Computed values

| Crystal | Space group | Case | Theory | Remark | Result |
|---|---|---|---|---|---|
| CoAg2Cu | Pmm2 | - | HSEsol | doubtful: the cells may be in different spin or electronic states, so their differences needn't come from the stated change | N(E) within ~0.4 eV of E<sub>F</sub> 0.293 states/eV per atom; spin polarization ratio near the Fermi energy -21.19 % |
| Al<sub>2</sub>B<sub>4</sub>AsP<sub>3</sub>Sb<sub>2</sub> | Cm | - | r²SCAN | - | incompressibility 105 GPa |
| AuGaSe<sub>2</sub> | P4<sub>2</sub>/m | phosphorus dopant on a selenium site (PSe), 1 in 16 | r²SCAN+D4 | doubtful: it relaxed to a cell whose proportions differ from the given one's by over 8% | substitution energy E<sub>sub</sub> 1.8 eV |
| MgGa<sub>2</sub>SnN<sub>4</sub> | Pm | neutral magnesium-on-tin antisite defect (MgSn), 32-atom cell | LDA | doubtful: the moment doesn't fit the electron count, so bands are partly filled on this k-mesh | net μ<sub>spin</sub> per cell 1.854 Bohr magnetons; largest local magnetic moment (spin contribution) 0.599 Bohr magnetons |